We ran r2SCAN on Sr4Zr2GeSiO12(10-17) surface (R-3, no. 148) and found that its surface energy is 1.22 J/m². We ran r2SCAN on Zr2Fe3Ni(0 1 0) surface (Pmma, no. 51) and found that its surface energy is 2.24 J/m². When MnFe6Al(0 2 1) surface (Cmmm, no. 65) is calculated with r2SCAN, the surface energy is 2.53 J/m². When CaNd3Ru4O12(1 1 -1) surface (Pm, no. 6) is calculated with r2SCAN, the surface energy is 1.58 J/m². We ran r2SCAN on YPd4HgCd(0 1 0) surface (Cmmm, no. 65) and found that its surface energy is 0.89 J/m². When TlPO3(0 0 1) surface (P-421c, no. 114) is calculated with r2SCAN, the surface energy is 0.14 J/m². When GaAlP2(01-18) surface (R3m, no. 160) is calculated with r2SCAN, the surface energy is 0.98 J/m². We ran r2SCAN+rVV10 on CaTe(10-12) surface (P63/mmc, no. 194) and found that its surface energy is 0.67 J/m². When Ta35WN18(0 0 1) surface (Cm, no. 8) is calculated with r2SCAN, the surface energy is 2.97 J/m². We ran r2SCAN on the (0001) surface of RbPa2P3 (P-3m1) and found that its surface energy is 0.51 J/m². When Cu2CdSiSe4(0 1 0) surface (Pmn21, no. 31) is calculated with r2SCAN, the surface energy is 0.19 J/m². We ran r2SCAN on YTiNb2S6(11-22) surface (P6322, no. 182) (remark: perhaps lowered by a distortion) and found that its surface energy is 1.00 J/m². We ran r2SCAN on ScNiAl(11-21) surface (P-62m, no. 189) (non-spin-polarized) and found that its surface energy is 1.61 J/m². We ran PBEsol on Sc3Ti3N5(1 3 -3) surface (C2/m, no. 12) and found that its surface energy is 1.54 J/m². When Cs2As3(1 0 1) surface (Fddd, no. 70) is calculated with r2SCAN, the surface energy is 0.13 J/m². When RaBa3O4(2 1 0) surface (Pm-3m, no. 221) is calculated with r2SCAN, the surface energy is 0.56 J/m².